Calculated properties

HSE06 + transition-state theory with r²SCAN prefactors predicts that amorphous gallium zinc oxide (Ga:Zn = 1:1 in atomic ratio) with interstitial hydrogen (162-atom cell, configuration 3) (remark: a learned potential made the glass; the activation energy is too high, to judge by measurements; the highest saddle's energy is only estimated) has a log10 of the effective defect diffusivity in cm²/s at 100 °C, Fermi level at the conduction band minimum, including trapping at charge -1 of -18.6, a log10 of the effective defect diffusivity in cm²/s at 200 °C, Fermi level at the conduction band minimum, including trapping at charge -1 of -14.8, a log10 of the effective defect diffusivity in cm²/s at 300 °C, Fermi level at the conduction band minimum, including trapping at charge -1 of -12.4 and a log10 of the effective defect diffusivity in cm²/s at 400 °C, Fermi level at the conduction band minimum, including trapping at charge -1 of -10.6.

r²SCAN-D4//ωB97X-D3(BJ) gives the gas-phase dissociation V(vinyl)Cl3 → VCl3 + C2H3 (remark: not checked against measurements) a bond dissociation energy at 0 K of 2.28 eV.

r²SCAN+SOC predicts that W in Im-3m (remark: not checked against measurements) has a λ of 0.227, a transport electron-phonon coupling constant λ_tr of 0.229 and a logarithmically averaged phonon energy ħω_log of 19.4 meV. Measurements on it find an electron–phonon coupling constant of 0.25 (bcc).

transition-state theory on rev-vdW-DF2//r²SCAN+rVV10 (no better than guessing on published processes) gives the initial uptake of tetrakis(dimethylamido)zirconium with no inhibitor on bare TiN(100) versus hydroxylated monoclinic ZrO2(-111), with 4.5 bridging OH per nm² (precursor partial pressure 10 Pa) (remark: this method missed its lab check on sticking probabilities; first steps on ideal surfaces, not a film's selectivity; this approach missed its lab check on selectivity; uptake on TiN(100) may be too high; uptake on ZrO2 may be too high) a log₁₀ of the uptake selectivity ratio, TiN(100) over ZrO2, at 150 °C of 0.0, a log₁₀ of the uptake selectivity ratio, TiN(100) over ZrO2, at 250 °C of 0.0 and a log₁₀ of the uptake selectivity ratio, TiN(100) over ZrO2, at 350 °C of 0.0.

ωB97M-V//ωB97X-D3(BJ) predicts that the fragmentation of gaseous SnH2(OH)2 into SnH2(OH) and OH⁻ upon electron capture (remark: not checked against measurements) has a reaction threshold energy from thermochemistry at 0 K of 2.23 eV.

LAK on r²SCAN geometries predicts that an In atom (neighbours O at 2.11, 2.14, 2.30, 2.35, 2.39 and 2.56 Å; nearest metal Ga at 3.03 Å; 2.07 Å from the defect) at an O vacancy (charge +1; the missing O was bonded to 2 In and 1 Ga; nearest metals Ga at 1.7 Å, In at 2.0 Å, In at 2.1 Å, In at 3.1 Å and Ga at 3.2 Å) in amorphous 4:2:3 indium-gallium-zinc oxide (remark: not checked against measurements; a learned potential made the glass; the isotropic part lacks core polarization; this form is never the stable one in HSE06) has an isotropic hyperfine interaction with the indium-115 nucleus of 903 MHz, a principal ¹¹⁵In hyperfine coupling constant of least magnitude of 857 MHz, an A_mid(¹¹⁵In) (hyperfine principal value of intermediate magnitude) of 859 MHz and a principal hyperfine parameter A_ii of ¹¹⁵In (largest in magnitude) of 992 MHz.

r²SCAN gives antipolar orthorhombic (Pbca) HfO2 with La on 6.25% of the cation sites and F on 3.12% of the anion sites (stress-free, one quasi-random Hf30La2O62F2 cell) (remark: not checked against measurements) an energy relative to the polar orthorhombic Pca2_1 phase of -7.7 meV per formula unit.

optB88-vdW//rev-vdW-DF2 gives adsorbed CH2NH on Si–Ti-terminated C54-TiSi2(131) (lattice constants ordered a < b < c) (remark: the same calculation in rev-vdW-DF2 missed its lab check on binding energies) a free energy of adsorption with harmonic vibrational contributions at 200 °C and 10 Pa of -0.85 eV, a free energy of adsorption with harmonic vibrational contributions at 300 °C and 10 Pa of -0.57 eV and a free energy of adsorption with harmonic vibrational contributions at 400 °C and 10 Pa of -0.30 eV.

r²SCAN gives a Zn atom (bonded to 3 O; to 4 O without the defect; 1.72 Å from the defect) at an O vacancy (charge 0; the missing O was bonded to 1 In, 1 Ga and 2 Zn; nearest metals Ga at 1.7 Å, Zn at 1.7 Å, Zn at 1.9 Å, In at 2.8 Å and Ga at 3.5 Å) in amorphous 1:3:6 indium-gallium-zinc oxide (remark: such values missed their lab check; a learned potential made the glass) a ⁶⁷Zn NMR quadrupolar coupling parameter C_Q of 24.7 MHz and an EFG tensor asymmetry of 0.63.

r²SCAN gives an O atom (bonded to 4 In; 2.87 Å from the defect) at interstitial H (charge +1; as a hydroxyl; nearest metals Zn at 2.2 Å, In at 2.6 Å, In at 2.7 Å, In at 2.8 Å and In at 2.9 Å) in amorphous In-Ga-Zn oxide (In:Ga:Zn = 10:1:1) (remark: such values missed their lab check; a learned potential made the glass) a NQCC C_Q for ¹⁷O of 3.54 MHz and an EFG tensor asymmetry of 0.42.

r²SCAN gives an In atom (neighbours O at 2.03, 2.10, 2.12, 2.17 and 2.24 Å; nearest metal Ga at 2.96 Å; 4.79 Å from the defect) at an O vacancy (charge +1; the missing O was bonded to 1 In, 1 Ga and 2 Zn; nearest metals Ga at 1.8 Å, Zn at 2.1 Å, Zn at 2.1 Å, In at 2.7 Å and In at 3.2 Å) in InGaZnO4 in the amorphous phase (remark: not checked against measurements; a learned potential made the glass; this method's Ga and In couplings were 30 to 70% too small in two measured radicals; the isotropic part lacks core polarization; this form is never the stable one in HSE06) an isotropic hyperfine interaction with the indium-115 nucleus of 57.3 MHz, a principal ¹¹⁵In hyperfine coupling constant of least magnitude of 55.7 MHz, an A_mid(¹¹⁵In) (hyperfine principal value of intermediate magnitude) of 55.8 MHz and a principal hyperfine parameter A_ii of ¹¹⁵In (largest in magnitude) of 60.3 MHz.

r²SCAN+rVV10 predicts that the band of the skeletal bend at N bonded to two C and Hf (mixed with the Hf-N stretch of N bonded to two C and Hf; the higher in wavenumber of 2 such; one mode per cell) at the reacting site after the step O-H* + Hf(NEtMe)4 → O-Hf(NEtMe)3* + HNEtMe on low-cristobalite SiO2(101) (single-silanol coverage: 4.9 nm⁻²) (1.6 nm² surface cell) (remark: such values missed their lab check in r2SCAN+rVV10; the product may have lower forms) has a harmonic normal-mode frequency of 550 cm⁻¹ and an ω_harm (D in place of H) of 475 cm⁻¹.